fluorite CoSi₂ Σ9 (221)[11̄0] symmetric tilt grain boundary with W replacing Si (segregant areal density 0.79 nm^-2) was studied in RPBE (remark: not checked against measurements), where its segregation energy relative to the equivalent site in bulk CoSi₂ (negative if bound), most stable site equals -0.88 eV.